{"compound": "Zr2TiN", "space_group": "Immm", "method": "r²SCAN", "phonon-limited resistivity at 300 K along the most conductive direction (r2SCAN, with any spin-orbit correction) [μΩ cm]": 21.87}